{"formula": "BMoO4Pb", "sg": "Pmc2_1", "xc": "r2SCAN", "enthalpy of formation [eV per atom]": -1.95}
{"formula": "AlCrO6W", "sg": "P4_2nm", "xc": "r²SCAN+U, Reuss's bound at 300 K", "r2SCAN+U Reuss bulk modulus B_R at room temperature [GPa]": 227.3}
{"formula": "Rb3P7", "sg": "R3c", "xc": "HSE06", "V/N [Å3/atom]": 32.8}
{"formula": "B2LaN4Y", "sg": "R32", "xc": "r²SCAN+rVV10", "V/N [Å3/atom]": 12.0}